{"formula": "free pair of neutral scandium and silver atoms", "case": "lowest electronic state found", "xc": "scalar-relativistic r2SCAN", "HOMO level at 1.2 Å separation [eV]": -3.83, "HOMO level at 1.3 Å separation [eV]": -3.35, "HOMO level at 1.4 Å separation [eV]": -3.19, "HOMO level at 1.5 Å separation [eV]": -3.25, "HOMO level at 1.6 Å separation [eV]": -3.27, "HOMO level at 1.8 Å separation [eV]": -3.28}
{"formula": "free pair of neutral manganese and silver atoms", "case": "lowest electronic state found", "xc": "scalar-relativistic r2SCAN", "HOMO level at 2 Å separation [eV]": -4.02, "HOMO level at 2.2 Å separation [eV]": -4.07, "HOMO level at 2.4 Å separation [eV]": -4.10}
{"formula": "free pair of neutral selenium and tantalum atoms", "case": "lowest electronic state found", "xc": "scalar-relativistic r2SCAN", "HOMO level at 0.35 Å separation [eV]": -2.43, "HOMO level at 0.4 Å separation [eV]": -2.18, "HOMO level at 0.45 Å separation [eV]": -2.00, "HOMO level at 0.5 Å separation [eV]": -2.36, "HOMO level at 0.6 Å separation [eV]": -3.82, "HOMO level at 0.7 Å separation [eV]": -3.77}
{"formula": "free pair of neutral lithium and carbon atoms", "case": "lowest electronic state found", "xc": "scalar-relativistic r2SCAN", "HOMO level at 0.25 Å separation [eV]": -8.83, "HOMO level at 0.3 Å separation [eV]": -8.70, "HOMO level at 0.35 Å separation [eV]": -8.57, "HOMO level at 0.4 Å separation [eV]": -8.40, "HOMO level at 0.45 Å separation [eV]": -8.19, "HOMO level at 0.5 Å separation [eV]": -7.96}